Computed values

Task: estimate the r2SCAN+rVV10 result for AuIn2AsTe2 (C222).
Answer: cell volume per atom 32 Å³ per atom